AgCuHgGeTe4 in #82, temperature: 150; Boltzmann equation in r2SCAN+rVV10 (remark: without scattering by electrons); directionally averaged lattice thermal conductivity κ_L at 150 K from the r2SCAN phonon BTE 2.99 W/m-K; lattice thermal conductivity along the least conductive direction at 150 K (BTE, r2SCAN) 2.97 W/m-K; anisotropy factor κ_lat(max)/κ_lat(min) at T = 150 K from the BTE with the r2SCAN meta-GGA 1.01